Calculated properties

Compound; Symmetry; Case; Method; Remark; Result
amorphous phase of In-Ga-Zn-O with 1:1:4 cation stoichiometry; -; H on metal at interstitial H (charge -1); HSE06 on r²SCAN geometries; "such values missed their lab check, which had only other elements; a learned potential made the glass; some sites include a lasting rearrangement of the glass; most sites probably have a lower form"; "absolute ²H quadrupole coupling constant C_Q, averaged over 24 sites 0.059 MHz; ²H quadrupole coupling e²qQ/h (C_Q), smallest magnitude among 24 sites 0.031 MHz; maximum magnitude of the ²H quadrupolar coupling constant C_Q over 24 sites 0.084 MHz; 1σ width of the distribution of ²H quadrupolar coupling (C_Q) magnitudes over 24 sites 0.016 MHz; average of abs(C_Q) for hydrogen-2 over the 4 sites where it is bound to 1 In and 1 Zn 0.060 MHz; size of the quadrupole coupling C_Q of ²H, mean over the 9 sites where it's bonded to 2 Zn 0.057 MHz"
HBr-covered 4H-SiC(11-20) (3.7 HBr per nm², starting from the bare surface); -; reaction HBr(g) → HBr(surface, split or whole), 1.07 nm² cell; rev-vdW-DF2//r²SCAN+rVV10; r2SCAN+rVV10 missed its lab check on metals; "mean reaction energy between zero coverage and this coverage -3.36 eV; avg. reaction energy, initial coverage 0.9 nm⁻², final coverage as stated -3.40 eV"
ordered Hf0.5Zr0.5O2; #7; C_O–Ta_Hf, polar orthorhombic phase, Hf and Zr in alternate (001) planes, charge 0, spin 1/2, on the O site with 2 Hf and 1 Zr at a mean 2.11 Å, about C1 symmetry, nucleus: Zr with 6 O at 2.04 to 2.30 Å and 1 C at 2.26 Å, 2.26 Å from the atom with the most spin; PBEsol on HSE06 geometries; "not checked against measurements; this charge is never the stable one; the sign means little, as η is near 1"; e²qQ/h (⁹¹Zr) 14.5 MHz
MgCp2 adsorbed on bare Pd(111); -; coverage 0.95 per nm², reacted: split into MgC5H5 (on Pd) and C5H5 (on Pd), 5 Mg-C bonds opened; r²SCAN+rVV10; this method missed its lab check; E_ads for reactive adsorption from the gas phase (negative if exothermic) -3.60 eV
HCOOH* → CHOH* + O* over Mo(110) carrying 1.1 PhMe/nm²; -; 1.75 nm² cell; rev-vdW-DF2; this method missed its lab check on clean surfaces' barriers; "activation barrier relative to the adsorbed reactant 0.48 eV; reverse activation energy relative to the separately adsorbed products 1.51 eV"
Ag at the coincidence interface of Cu(111) with two sheets of 2H-MoS2; -; one solute atom per 1.04 nm², matched at 19:12 surface cells, rotated by 6.6°, MoS2 strained by -0.2% and -0.2%; r²SCAN+rVV10; "the same calculation in r2SCAN missed its lab check; an idealized interface, with no sites tried inside the MoS2; includes a transfer of charge that parted faces wouldn't have"; "solute-induced change in the work of separation per solute atom in the Rice-Wang model, solute on the MoS2 side after fracture (negative = embrittling) 1.96 eV; shift in the work of separation per unit interface area due to segregation, for cleavage leaving the solute on MoS2 0.30 J m⁻²"
adsorbed AlCl3 on an Al3Sc(111) surface terminated by aluminum and scandium and already carrying 2.5 acetylacetonate ligands per square nanometer; -; 2.03 nm² cell, acac: acetylacetonate; optB88-vdW//rev-vdW-DF2; "the same calculation in rev-vdW-DF2 missed its lab check on clean surfaces; the layer rearranges into a higher form than its reference, and a lower one may exist"; adsorption energy E_ads (negative = bound) -2.04 eV
RuCl2(CO)3* → RuCl(CO)3* + Cl* on Ru/Si-terminated RuSi(110) (CsCl-type) with 5.1 Cl per nm² already adsorbed; -; 0.97 nm² cell; optB88-vdW//rev-vdW-DF2; "the same calculation in rev-vdW-DF2 missed its lab check on clean surfaces' barriers; the surface itself rearranges; an adsorbed state may be short-lived; the layer rearranges into a higher form than its reference, and a lower one may exist"; activation barrier relative to the adsorbed reactant 0.31 eV
amorphous phase of In-Ga-Zn-O with 3:1:1 cation stoichiometry; -; "In atom (bonded to 5 O; 3.15 Å from the defect) at interstitial H (charge -1; as a hydroxyl; nearest metals Zn at 2.5 Å, Ga at 2.7 Å, In at 2.7 Å, Zn at 2.7 Å and In at 2.9 Å)"; r²SCAN; "such values missed their lab check, which had only other elements; a learned potential made the glass; it may ionize in a larger cell; metals trap two of the electrons, and in HSE06 such forms are almost never as stable as charge +1"; "¹¹⁵In quadrupolar coupling constant C_Q 272 MHz; asymmetry parameter of the nuclear quadrupole interaction 0.20"
reaction SiH2I2* → SiH2I* + I* on Si-terminated PtSi(011) (axes b < a < c) precovered with 6.3 I per nm²; -; 1.58 nm² cell; rev-vdW-DF2; "not checked against measurements; the surface itself rearranges"; reaction energy at infinite separation of the adsorbed species 0.91 eV
HfO2; Pca21; F on O's site next to La on Hf's site, charge -1, spin 1/2, on the O site with 3 Hf at a mean 2.10 Å, about C1 symmetry, nucleus: La with 7 O at 2.20 to 2.77 Å and 1 F at 2.47 Å, part of the defect, 3.82 Å from the atom with the most spin; DD-PBE0 on HSE06 geometries; "this charge is never the stable one; the electron may be partly the host's own"; N↑ − N↓ in the atom's Voronoi cell 0.004 electrons
gas-phase formation of MoO(SiCl3)F3 and HF from MoOF4 and SiHCl3 by silylation; -; -; CCSD(T)//ωB97X-D3(BJ) (ωB97X-V for some structures); "not checked against measurements; its basis overbinds saddles with such heavy atoms, so the barrier is probably too low"; enthalpy of activation at 298 K (singlet pathway, from separated reactants) 196.6 kJ/mol
ZrC (zirconium(IV) carbide); #225; solute Li atoms, rich limits set by the pure elements or spontaneous vacancies, ignoring other compounds; optB86b-vdW on r²SCAN geometries; not checked against measurements; "equilibrium interstitial diffusion activation energy Q in the Zr-rich limit, measured from its lowest-energy site 1.45 eV; equilibrium interstitial diffusion activation energy Q in the C-rich limit, measured from its lowest-energy site 1.45 eV"
monoclinic zirconium(IV) oxide; #14; Nb_Zr–V_O, charge +2, spin 1/2, on the O site with 3 Zr at a mean 2.09 Å, about C1 symmetry, nucleus: Zr with 7 O at 2.05 to 2.28 Å, 3.4 Å from the atom with the most spin; HSE06; "hardly checked against measurements for such a metal; the isotropic part is numerically unsure by about 3 MHz; the isotropic part lacks core polarization"; ⁹¹Zr isotropic hyperfine coupling constant -13.0 MHz
α-cristobalite SiO2(101) surface with 4.9 single silanol groups per nm²; -; "band of the twist of CH2 bonded to C and N (mixed with the twist of CH2 bonded to two C; the lower in wavenumber of 2 such; one mode per cell) at the reacting site after the step O-H* + SiMe3(NC4H8) → O-SiMe2(NC4H8)* + CH4, 1.6 nm² cell"; rev-vdW-DF2; "not checked against measurements; the product may have lower forms"; surface-normal component of the infrared intensity per cell 1.0 km/mol
Cu (copper); #225; free-standing (110) nanofilm (thickness 1.14 nm), 9 atomic layers, with 5.5 F atoms/nm² adsorbed in an ordered layer on the top face; r²SCAN; this method missed its lab check on elements' work functions; (Φ_top + Φ_bottom)/2 5.38 eV
sinoite (disilicon dinitride oxide); -; Al_Si–B_Si, charge 0, spin 1, about C1 symmetry, nucleus: Si with 1 O at 1.62 Å and 3 N at 1.70 to 1.77 Å, 1.77 Å from the atom with the most spin; r²SCAN on HSE06 geometries; -; N↑ − N↓ in the atom's Voronoi cell -0.001 electrons
wurtzite AlN; P63mc; Re on Al's site, charge +3, spin 1/2, about Cs symmetry, nucleus: Al with 4 N at 1.84 to 2.06 Å, 3.12 Å from the atom with the most spin, mean of 2 alike; r²SCAN on HSE06 geometries; -; "²⁷Al nuclear quadrupole coupling constant (NQCC) 16.5 MHz; N↑ − N↓ in the atom's Voronoi cell 0.003 electrons"
c-[C(CHCH3)CH(O)CHCHCH]* + O* → c-[C(CHCH2)CH(O)CHCHCH]* + OH* on Rh(100); -; -; rev-vdW-DF2; -; "C–H distance in the transition state, breaking bond 1.34 Å; length of the forming H-O bond in the transition state 1.26 Å; ν_imag of the transition state (magnitude, slab frozen) 1289 1/cm; Bader charge on the adsorbate in the transition state (net) -1.17 e; zero-point energy correction to the forward activation energy -0.10 eV"
amorphous-phase GeS2; -; one Xe atom, at one cell's lowest site, centred 2.87 Å from the nearest atom of the undisturbed glass, closest contact Xe to S 3.55 Å; rev-vdW-DF2 on r²SCAN+rVV10 geometries; "not checked against measurements; a learned potential made the glass"; incorporation energy E_inc (free-gas reference, negative means bound) 0.02 eV
reaction Ni(CH2CHCH2)(Cp)* → Ni(CH2CHCH)(Cp)* + H* on Ni/Si-terminated NiSi(111) precovered with 2.6 H per nm²; -; 1.16 nm² cell; harmonic transition-state theory on RPBE//rev-vdW-DF2; "the layer rearranges into a higher form than its reference, and a lower one may exist; the surface itself rearranges; may be too fast, as any rise to the separated fragments isn't counted; the reactant is unbound in this method, so this means little"; "log10(k_1/s⁻¹), forward step, T = 200 °C -1.1; log10(k_1/s⁻¹), forward step, T = 300 °C 1.3; log10(k_1/s⁻¹), forward step, T = 400 °C 3.0"
aqueous Ge-O scission with H3PO4 as the etching species (Ge(OH)F2-OGe(OH)3 cluster for GeO2); -; 3 further explicit waters, etchant at 1 mol/L, associative path; ωB97M-V/SMD//B3LYP-D4; this method missed its lab check; G(INT4, adduct) − G(separated reactants) at 25 °C -6.7 kJ/mol
alpha-gallium mononitride; -; Fe_Ga–Si_Ga, charge 0, C1 symmetry; RPBE at r²SCAN's lattice; -; average Si–N bond length over 4 bonds to the defect Si 1.776 Å
atomic Cl adsorbed on Al/Ni-terminated NiAl(110) precovered with 3.2 CH3CH(CH2)CH3 per nm²; -; 0.94 nm² cell; r²SCAN+rVV10//rev-vdW-DF2; the same calculation in rev-vdW-DF2 missed its lab check on clean surfaces; "adsorption energy E_ads (negative = bound) -3.65 eV; ΔΔE_ads vs. clean surface (positive = weaker binding) -0.19 eV"